DFT results

Crystal & Symmetry & Method & Bulk modulus [GPa] \\
\hline
Cu2Te2Se & R-3m & r2SCAN & 68 \\
Au2WS4 & I-42m & rVV10 & 32 \\
Zn$_{5}$CdSTe$_{2}$Se$_{3}$ & Cm & PBEsol & 58 \\
PtPdAl$_{2}$ intermetallic & Fm-3m & PBEsol & 188 \\
Co$_{2}$InGe$_{2}$ (cobalt indium germanide) & P-3m1 & PET-OMat-S (machine-learned potential) & 115 \\
LiTlC (lithium thallium carbide) & F-43m & WC & 82 \\
Na2AgPO4 & I-42m & PET-MAD-S 1.6 (machine-learned potential) & 69 \\
KLaSnF$_{6}$ (potassium lanthanum tin fluoride) & P3 & r2SCAN & 50 \\
KAg$_{2}$Sb (potassium silver antimonide) & Fm-3m & PET-OMat-S (machine-learned potential) & 37 \\
La$_{2}$Cl$_{3}$I$_{3}$ & P-6 & r2SCAN & 30 \\
Ca$_{2}$AuCu intermetallic & Fm-3m & SevenNet-l3i5 (machine-learned potential) & 45 \\
Ga$_{3}$Ca$_{3}$Ge$_{2}$SbO$_{14}$ & P321 & PBEsol & 107 \\